{"formula": "an isolated pair of neutral Co and Pb atoms", "case": "lowest electronic state found, head-on collision, by centre-of-mass energy", "xc": "scalar-relativistic MP2", "remark": "not checked against measurements", "turning-point distance for a collision energy of 300 eV [angstrom]": 0.898}
{"formula": "reaction AlH2(Cp)* → AlH2* + (Cp)* on Al-terminated θ-CuAl2(001)", "xc": "RPBE//rev-vdW-DF2", "activation energy from the adsorbed reactant [eV]": 0.58, "Ea,app (from the gas-phase reactant) [eV]": -0.53}